Computed values

r2SCAN+rVV10 predicts that KDySe4 (space group P4/nbm, tetragonal) (remark: 4f moments left out) has a magnetic moment of 0.0 μ_B/atom. DFT (r2SCAN) gives RbPrTe4 (space group P4/nbm) (remark: 4f moments left out) a magnetic moment of 0.0 μ_B/atom.